Computed values

Within WC, the P(Ti) defect in ilmenite-type nickel titanium trioxide (1 in 8) (remark: not the ground state; doubtful: it includes the strain energy of another functional's geometry) is found to have a substitution energy of 4.63 eV.
Within r2SCAN meta-GGA, the Au(Cu) defect in BaCu₂Al₃ (Cmcm) (1 in 8) is found to have a substitution energy of -0.67 eV.